Simulation summary

low-density amorphous InGaZnO₄ (5.24 g/cm³), O atom (bonded to 2 In and 1 Ga; 3.48 Å from the defect) at interstitial H (charge -1; as H on metal; nearest metals Zn at 1.6 Å, Zn at 1.7 Å, Ga at 3.0 Å, In at 3.1 Å and Zn at 3.1 Å) by LAK on r²SCAN geometries (remark: such values missed their lab check; a learned potential made the glass; usually not the lowest form at this charge; includes a lasting rearrangement of the glass) -> quadrupole coupling C_Q of ¹⁷O 4.28 MHz